DFT results

BiGaGeTe₄ (R3m), -2% biaxial strain in the (0001) plane by rev-vdW-DF2 → density of electronic states g(E) within roughly 0.2 eV on either side of the Fermi level 0.329 states/eV per atom, strain energy 4.881 meV/atom, average in-plane stress (tensile positive) -1.298 GPa
HfTe₆VZr (P3m1), +1.5% uniaxial strain along [1-100] by PBE+D3(BJ) → density of electronic states g(E) within roughly 0.2 eV on either side of the Fermi level 0.486 states/eV per atom, spin polarisation near the Fermi level 42.18 %, largest atomic spin magnetic moment 1.365 Bohr magnetons, uniaxial stress (tension positive) 0.856 GPa
GeMoCSn (Pmm2) by PBEsol → average volume per atom 18.8 Å³/atom
Ca₂H₄MgO₁₀Sb₂ (P-1), on the lattice of Ca2MgH4P2O10 by HSE06@PBE → theoretical direct band gap 4.540 eV